In2HfO5 [Cmcm] by HSE → unit-cell edge length a 3.943 angstrom, lattice constant b 10.75 angstrom, cell length c 10.75 angstrom, mass per unit volume 7.111 g/cm3, average nearest-neighbor distance 2.057 angstrom, closest atom–atom distance 2.003 angstrom
Fe2PtPd [P4/mmm] by PET-OMat-S (machine-learned potential) (remark: without LO-TO splitting) → ω_max(Γ) 287 cm^-1
BaSn2Te3 [Pmc21] by GGA-PBEsol → Θ_D (elastic) 170.6 K
KHgC2N2I [Cmcm], Sr_K, site fraction 1/6 by r²SCAN → unit-cell edge length a 4.288 angstrom, lattice constant b 15.87 angstrom, cell length c 10.20 angstrom, average distance from the dopant site to its 4 nearest neighbors 2.646 angstrom, ΔV_atom/V_atom -0.584 %
AgCu4AuSn2 [Amm2], Mg substituting for Ag, 1 in 4 by r²SCAN → density of states N(E) averaged over approximately E_F ± 0.4 eV 0.243 states/eV per atom
TiPdSi [P-62m] by mBEEF → density of states N(E) averaged over approximately E_F ± 0.4 eV 0.566 states/eV per atom
Ti2GeO6 [C2/c], (110) surface, 7.7 Å film by GGA-PBEsol → average nearest-neighbor distance 1.776 angstrom, film thickness measured between the outermost atomic centers 4.987 angstrom, closest atom–atom distance 1.736 angstrom
Ca2AgGaN [P21/m], (001) facet, 22.1 Å thick by PET-MAD-S 1.6 (machine-learned potential) → γ_surf 0.56 J m⁻²
La2Pt4SnSi3 [C222], Ga substituting for Si (5-fold site), 1 in 9 by MS-PBEl → density of states N(E) averaged over approximately E_F ± 0.4 eV 0.469 states/eV per atom
HfCrRuAl [F-43m] by HSE → computed energy band gap 0.64 eV
AuAlSeS [Cm] by r²SCAN → formation enthalpy -0.75 eV/atom
Mg5La2Y [I4/mmm] by MS-PBEl → computed energy band gap 0.00 eV
B2 MnPd [Pm-3m], Co_Pd, site fraction 1/16 by r²SCAN → density of states N(E) averaged over approximately E_F ± 0.4 eV 0.459 states/eV per atom, spin polarisation in the vicinity of the Fermi level 1.67 %, total magnetic moment per cell 0.788 μ_B, largest on-site spin moment 4.281 μ_B
TaCo2Cu [Fm-3m], Nb_Ta, site fraction 1/8 by LDA → density of states N(E) averaged over approximately E_F ± 0.4 eV 0.540 states/eV per atom
Hf3Te2 [I4/mmm], Ti_Hf (10-fold site), doped with 6.67% titanium by r²SCAN+D3(BJ) → density of states N(E) averaged over approximately E_F ± 0.4 eV 0.554 states/eV per atom
anticotunnite Li2S, (010) facet, 9.4 Å thick by HISS → computed energy band gap 4.47 eV
Pt2B [P63/mmc], Co_Pt, site fraction 1/16 by PBEsol+DMFT → maximum dynamically screened moment of a d shell in the paramagnetic state 1.447 μ_B, largest instantaneous d-shell magnetic moment 1.819 μ_B
Ba8Pt3Pd2 [C2/m], (110) facet, 15.3 Å thick by BEEF-vdW (remark: doubtful: the differences between the cells may be largely numerical noise or rounding) → E_vac − E_F 2.54 eV
NbCuSn [Pnma], (010) facet, 7.8 Å thick by GGA-PBEsol → density of states N(E) averaged over approximately E_F ± 0.2 eV 0.570 states/eV per atom
Pt2NiIn4 [R-3m], (10-11) facet, 3.6 Å thick by BEEF-vdW (remark: doubtful: it includes the strain energy of another functional's geometry) → γ_surf 0.70 J m⁻²
L10 NiMn by GGA-PBEsol → mass per unit volume 7.975 g/cm3, average nearest-neighbor distance 2.486 angstrom, average distance between Mn and its 12 nearest neighbours 2.614 angstrom
AuCu5 [P-62m], (10-10) facet, 7.8 Å thick by HSE → computed energy band gap 0.00 eV
K2PbO3 [Cmc21], Bi substituting for Pb, 1 in 6 by HSE → unit-cell edge length a 10.71 angstrom, lattice constant b 7.010 angstrom, cell length c 6.027 angstrom, average distance from the dopant site to its 5 nearest neighbors 2.186 angstrom, ΔV_atom/V_atom 0.854 %
CaOBr, Se_Br in a sheet, site fraction 1/8 by AM05 (remark: doubtful) → E_vac − E_F 6.70 eV